DFT-HSE06 gives a Si vacancy (VSi) in α-quartz SiO2 (space group P3221, no. 154) (charge -3, spin 1/2, about C1 symmetry, nucleus: O with 1 Si at 1.61 Å, with the most spin) (remark: HSE06, which gave the structure, may spread the hole too far) a l = 1 component of the spin population in the atom's PAW sphere of 0.554 electrons.

DFT-HSE06 gives a native N interstitial (N_{i}) in beta-Si3N4 (charge -2, spin 1/2, about C1 symmetry, nucleus: N with 3 Si at 1.70 to 1.83 Å, 2.3 Å from the atom with the most spin) (remark: this charge is never the stable one) a l = 1 component of the spin population in the atom's PAW sphere of 0.060 electrons.

DFT-HSE06 gives a Ni-on-Hf substitution (NiHf) in monoclinic HfO2 (charge -2, spin 1, about C1 symmetry, nucleus: O with 1 Ni at 1.97 Å and 2 Hf at 1.97 to 2.06 Å, 1.97 Å from the atom with the most spin) a l = 1 component of the spin population in the atom's PAW sphere of 0.039 electrons.

DFT-HSE06 predicts that Si on Hf's site in HfSiO4 (space group I41/amd) (charge +1, spin 1/2, about C1 symmetry, nucleus: O with 1 Si at 1.57 Å and 1 Hf at 2.05 Å, 2.57 Å from the atom with the most spin) (remark: a lower, rearranged state exists) has a l = 1 component of the spin population in the atom's PAW sphere of 0.084 electrons.

DFT-HSE06 gives the C–vacancy complex (CO–VO) in ordered Hf0.5Zr0.5O2 (space group Pc, no. 7) (polar orthorhombic phase, Hf and Zr in alternate (001) planes, charge -1, spin 1/2, on the O site with 1 Hf and 2 Zr at a mean 2.11 Å and the O site with 2 Hf and 2 Zr at a mean 2.19 Å, about C1 symmetry, nucleus: O with 2 Hf at 2.03 to 2.12 Å and 1 Zr at 2.17 Å, 3.19 Å from the atom with the most spin) (remark: this charge is never the stable one) a l = 1 component of the spin population in the atom's PAW sphere of 0.015 electrons.

DFT-HSE06 gives a Zr-on-Al substitution (ZrAl) in α-Al2O3 (space group R-3c, no. 167) (charge 0, spin 1/2, about C1 symmetry, nucleus: O with 3 Al at 1.83 to 1.99 Å and 1 Zr at 2.19 Å, 2.19 Å from the atom with the most spin) a l = 1 component of the spin population in the atom's PAW sphere of 0.008 electrons.

DFT-HSE06 predicts that the W–vacancy complex (WIn–VGa) in InGaZnO4 (space group P2/m, no. 10) (Ga and Zn ordered in rows, charge +1, spin 1/2, on the In site with 6 O at a mean 2.19 Å, about C1 symmetry, nucleus: O with 2 Zn at 1.96 to 1.97 Å and 1 Ga at 2.15 Å, with the most spin) (remark: not fully relaxed) has a l = 1 component of the spin population in the atom's PAW sphere of 0.697 electrons.

DFT-HSE06 gives a Ti vacancy (VTi) in rutile TiO2 (space group P42/mnm, no. 136) (charge -3, spin 1/2, about C1 symmetry, nucleus: O with 2 Ti at 1.75 to 1.85 Å, 2.8 Å from the atom with the most spin) (remark: this charge is never the stable one) a l = 1 component of the spin population in the atom's PAW sphere of 0.020 electrons.

DFT-HSE06 predicts that the F–H complex (F_{O}–H_{i}) in Si2N2O (space group Cmc21, no. 36) (charge -1, spin 1/2, about Cs symmetry, nucleus: N with 3 Si at 1.71 to 1.81 Å, 1.81 Å from the atom with the most spin, mean of 2 alike) (remark: this charge is never the stable one) has a l = 1 component of the spin population in the atom's PAW sphere of 0.011 electrons.

DFT-HSE06 gives the N–vacancy complex (NO–VGa) in β-Ga2O3 (charge +3, spin 1/2, on the Ga site with 4 O at a mean 1.84 Å and the O site with 3 Ga at a mean 1.91 Å, about Cs symmetry, nucleus: O with 3 Ga at 1.86 to 1.92 Å, 3.89 Å from the atom with the most spin) a l = 1 component of the spin population in the atom's PAW sphere of 0.006 electrons.

DFT-HSE06 predicts that the N–F complex (N_{C}–F_{i}) in 4H-SiC (4H polytype, charge +1, spin 1/2, on the quasi-cubic site of C, about Cs symmetry, nucleus: N with 3 Si at 1.79 to 1.91 Å and 1 F at 1.95 Å, part of the defect and with the most spin) (remark: this charge is never the stable one) has a l = 1 component of the spin population in the atom's PAW sphere of 0.471 electrons.

DFT-HSE06 predicts that a native Zr interstitial (Zr_{i}) in monoclinic ZrO2 (space group P21/c, no. 14) (charge +1, spin 1/2, about C1 symmetry, nucleus: O with 4 Zr at 2.13 to 2.26 Å, 4.7 Å from the atom with the most spin) has a l = 1 component of the spin population in the atom's PAW sphere of 0.007 electrons.

DFT-HSE06 gives the O–vacancy complex (ON–VGa) in wurtzite GaN (space group P63mc, no. 186) (charge 0, spin 1, about Cs symmetry, nucleus: N with 3 Ga at 1.92 to 1.93 Å, with the most spin, mean of 2 alike) (remark: the ground state is unsure) a l = 1 component of the spin population in the atom's PAW sphere of 0.533 electrons.

DFT-HSE06 gives a Se-on-O substitution (SeO) in wurtzite ZnO (space group P63mc, no. 186) (charge +1, spin 1/2, about C1 symmetry, nucleus: O with 4 Zn at 1.95 to 1.99 Å, 3.29 Å from the atom with the most spin) a l = 1 component of the spin population in the atom's PAW sphere of 0.038 electrons.

DFT-HSE06 gives an O vacancy (VO) in rutile GeO2 (charge +1, spin 1/2, about C2v symmetry, nucleus: O with 3 Ge at 1.85 to 1.95 Å, 3.35 Å from the atom with the most spin, mean of 4 alike) (remark: this charge is never the stable one) a l = 1 component of the spin population in the atom's PAW sphere of 0.010 electrons.